Computed values

HSE06 run on argutite (germanium dioxide), Ru-on-Ge substitution, charge 0, spin 1, about D2h symmetry, nucleus: O with 3 Ge at 1.87 to 1.92 Å, 3.46 Å from the atom with the most spin, mean of 4 alike finished: Fermi contact hyperfine coupling a_iso of ¹⁷O = -1.34 MHz, anisotropic ¹⁷O hyperfine coupling constant b (A∥ = a + 2b) = -0.33 MHz, C_Q(¹⁷O) = 8.00 MHz, EFG asymmetry parameter η = 0.03, Voronoi spin population of the atom = 0.002 electrons, atomic p spin population ρ_p (PAW sphere) = 0.001 electrons
r2SCAN+rVV10 run on β-Si3N4(0001) surface with 6.0 NH2 groups and 6.0 NH groups per nm², etch step (*N)2(*NH)Si(CH3) + H2O(g) → (*N)2(*NH)Si(OH) + CH4(g) (H2O replacing CH3), 1.50 nm² supercell finished: zero-point vibrational energy (ZPVE) correction to the pre-reaction adsorption energy = 0.1 eV, zero-point correction ΔE_ZPE to the energy of reaction from isolated reactants to isolated products = 0.04 eV